Simulation summary

In2GaAlP4 (space group P3m1); PET-OMat-S (machine-learned potential); direction-averaged lattice contribution to the thermal conductivity at 300 K 28.75 W/m·K; lattice thermal conductivity perpendicular to the c axis at 300 K 32.56 W/m·K; c-axis κ_lat at 300 K 21.13 W/m·K; orientation-averaged phonon thermal conductivity at 300 K for isotopically pure material 29.02 W/m·K